DFT results

Within r²SCAN, tetragonal NpFe2Si2 (space group I4/mmm, #139) is found to have a near-Fermi-level density of states (DOS, window half-width ≈ 0.4 eV) of 0.817 states/eV per atom, a spin polarization near the Fermi level of 40.08 % and a highest spin moment of any atom of 3.628 μB.
Within r²SCAN, orthorhombic YNiGa (space group Pnma, #62) is found to have a volume per atom of 18 Å³/atom.
Within PBEsol, SrV2O6 (space group C2/m) (remark: doubtful: two programs disagree under PBEsol) is found to have a bulk modulus B_0 of 79 GPa.
rhombohedral TaMoN (11-20) (space group R3m, #160) (7.4 Å thick film) was studied in rev-vdW-DF2 (remark: doubtful: it includes the strain energy of another functional's geometry), where its surface energy γ equals 3.0 J m-2.
Within PBEsol, a (110) film of IrRh4 (about 8 Å thick ({210} on the underlying cubic axes), with Co for the outermost Rh) is found to have a near-Fermi-level density of states (DOS, window half-width ≈ 0.2 eV) of 1.621 states/eV per atom, a spin polarization near the Fermi level of -25.13 % and a highest spin moment of any atom of 1.854 μB.
Within HSE06, monoclinic InGa3AsSb3 (010) (space group Cm, #8) (13.8 Å thick film) is found to have a calculated band-gap energy of 0.0 eV.
monoclinic MgZnGa4Se6Te2 (space group C2, #5) was studied in SCAN, where its conduction-band effective mass equals 0.17 m_e.
Within PBEsol, a (001)-cut slab of Ti3In (~10 Å slab cut parallel to {10-10} of the hexagonal parent structure, with Al occupying the outermost In sites) is found to have a near-Fermi-level density of states (DOS, window half-width ≈ 0.2 eV) of 1.169 states/eV per atom.
tetragonal TiVCrMn (110) (space group P4mm, #99) (10.2 Å thick film) was studied in vdW-DF2 (remark: doubtful: the cells may be in different spin or electronic states, so their differences needn't come from the stated change), where its work function Φ equals 4.2 eV.
Co_Ge in chalcopyrite cadmium germanium phosphide (site fraction 1/8) was studied in DD-RSH-CAM, where its total magnetization of the cell equals 1 μB and its highest spin moment of any atom equals 2.341 μB.
Sc4NS (space group C2/m) was studied in LDA, where its near-Fermi-level density of states (DOS, window half-width ≈ 0.4 eV) equals 0.690 states/eV per atom.
AuCu2Zn (space group P4/mmm) was studied in r2SCAN-L, where its near-Fermi-level density of states (DOS, window half-width ≈ 0.4 eV) equals 0.303 states/eV per atom.
V_F^{×} in trigonal CsNaPbF6 (space group P312, #149) (periodic cell with 27 atoms) was studied in GW (G0W0@r2SCAN) (remark: doubtful), where its calculated widest gap in the density of states around E_F equals 3.968 eV.
Cl_i^{×} in rhombohedral ScHCl (space group R-3m, #166) (24-atom cell, chemical potentials of the pure elements) was studied in optB88-vdW (remark: doubtful: it includes the strain energy of another functional's geometry), where its energy of formation equals 1.3 eV.
orthorhombic TaNb2W4Mo (space group Pmmm, #47) was studied in MVS, where its near-Fermi-level density of states (DOS, window half-width ≈ 0.4 eV) equals 0.530 states/eV per atom.
Within LDA, the (10-10) surface of MnCoGe (space group P63/mmc) (13.9 Å film) is found to have a near-Fermi-level density of states (DOS, window half-width ≈ 0.2 eV) of 0.885 states/eV per atom, a spin polarization near the Fermi level of -14.40 % and a highest spin moment of any atom of 2.639 μB.